Calculated properties

tetragonal Ga2VO4 (P4_122, #91) by r²SCAN+U+rVV10 → total magnetic moment per atom 0.00 μB/atom
monoclinic Ni2Te3O8 (C2/c, #15) by r²SCAN+U+rVV10 → total magnetic moment per atom 0.00 μB/atom